| Compound | Space group | Case | Method | Result |
|---|---|---|---|---|
| Ba4AgGe | C2/c | - | r2SCAN meta-GGA | density of states within about 0.4 eV of the Fermi level 0.870 states/eV per atom |
| VNi2Si3 | P-4m2 | Bi substituting for Si (site 1 of 3), 16.7% Bi | HSE06 hybrid DFT | density of states within about 0.4 eV of the Fermi level 0.305 states/eV per atom; spin polarisation near the Fermi level 19.13 %; net spin moment of the cell 4.076 μB; largest spin moment on one atom 1.891 μB |
| Zr2HfB6 | #191 | substitutional Ta impurity at the Zr site, site fraction 1/12 | DFT (PBEsol) | density of states within about 0.4 eV of the Fermi level 0.119 states/eV per atom |
| trititanium aluminide (Ti3Al) | #139 | - | rev-vdW-DF2 | density of states within about 0.4 eV of the Fermi level 1.103 states/eV per atom |
| Rh2MoTi3 | #164 | substitutional Ag impurity at the Rh site (next to 8 Ti), site fraction 1/12 | BEEF-vdW | density of states within about 0.4 eV of the Fermi level 0.646 states/eV per atom |
| ScHfIr2 | Cmmm | - | M11-L | density of states within about 0.4 eV of the Fermi level 0.415 states/eV per atom |
| Pd3ScIn2 | #123 | - | DFT (PBEsol) | density of states within about 0.4 eV of the Fermi level 0.450 states/eV per atom |
| SnGe2 | #119 | substitutional Al impurity at the Ge site (next to 4 Sn), site fraction 1/20 | rev-vdW-DF2 | density of states within about 0.4 eV of the Fermi level 0.161 states/eV per atom |
| Al3CoRhIr | #25 | neutral vacant Co site (site 1 of 2), 48 atoms/cell | N12 | density of states within about 0.4 eV of the Fermi level 0.327 states/eV per atom; largest spin moment on one atom 0.005 μB |
| Y8GeAs4S3 | #166 | substitutional Al impurity at the As site (site 2 of 2), site fraction 1/8 | HSE06 hybrid DFT | density of states within about 0.4 eV of the Fermi level 0.218 states/eV per atom |
| rock-salt InSe | Fm-3m | Na substituting for In, 1 in 16 | DFT-LDA | density of states within about 0.4 eV of the Fermi level 0.414 states/eV per atom |
| In3Se4 | #166 | substitutional Mo impurity at the In site (6-fold site), site fraction 1/12 | HSE06 hybrid DFT | density of states within about 0.4 eV of the Fermi level 0.216 states/eV per atom; spin polarisation near the Fermi level 9.10 %; largest spin moment on one atom 2.412 μB |